Computed values

Formula & Space group & Functional & Result \\
\hline
2H-molybdenum diselenide & P6$_{3}$/mmc & r2SCAN+rVV10 & percent change in lattice parameter a per 1% change in volume 0.13; percentage lattice strain Δc/c at 1% volume dilatation 0.74 \\
TiP-type ZrAs & P63/mmc & DFT-r2SCAN & percent change in lattice parameter a per 1% change in volume 0.37; percentage lattice strain Δc/c at 1% volume dilatation 0.26 \\
AlBeNa$_{3}$Si$_{2}$O$_{8}$ & P2$_{1}$2$_{1}$2 & DFT-r2SCAN & percent change in lattice parameter a per 1% change in volume 0.32; axial strain ε$_{b}$ (%) at a volume strain of 1% 0.33; percentage lattice strain Δc/c at 1% volume dilatation 0.35 \\
Co$_{2}$BaGe$_{2}$ & I4/mmm & DFT-r2SCAN & percent change in lattice parameter a per 1% change in volume 0.27; percentage lattice strain Δc/c at 1% volume dilatation 0.45 \\
BaBe$_{2}$B$_{2}$O$_{6}$ & Fddd & DFT-r2SCAN & percent change in lattice parameter a per 1% change in volume 0.70; axial strain ε$_{b}$ (%) at a volume strain of 1% 0.29; percentage lattice strain Δc/c at 1% volume dilatation 0.01 \\
wurtsalt ZrZnN$_{2}$ & - & DFT-r2SCAN & percent change in lattice parameter a per 1% change in volume 0.32; percentage lattice strain Δc/c at 1% volume dilatation 0.37 \\
α-V2O5 & Pmmn & r2SCAN+rVV10 & percent change in lattice parameter a per 1% change in volume 0.06; axial strain ε$_{b}$ (%) at a volume strain of 1% -0.08; percentage lattice strain Δc/c at 1% volume dilatation 1.03 \\
CdZnTe2 & I-42d & r2SCAN+rVV10 & percent change in lattice parameter a per 1% change in volume 0.32; percentage lattice strain Δc/c at 1% volume dilatation 0.35 \\
Mn$_{6}$Si$_{2}$B & P$\bar{6}$2m & DFT-r2SCAN & percent change in lattice parameter a per 1% change in volume 0.31; percentage lattice strain Δc/c at 1% volume dilatation 0.38 \\
orthorhombic cobalt ditelluride & - & DFT-r2SCAN & percent change in lattice parameter a per 1% change in volume 0.29; axial strain ε$_{b}$ (%) at a volume strain of 1% 0.35; percentage lattice strain Δc/c at 1% volume dilatation 0.36 \\
double perovskite MoCaSr$_{2}$O$_{6}$ & - & DFT-r2SCAN & percent change in lattice parameter a per 1% change in volume 0.30; axial strain ε$_{b}$ (%) at a volume strain of 1% 0.36; percentage lattice strain Δc/c at 1% volume dilatation 0.31 \\
AgCu$_{7}$ & I4/mmm & DFT-r2SCAN & percent change in lattice parameter a per 1% change in volume 0.33; percentage lattice strain Δc/c at 1% volume dilatation 0.34 \\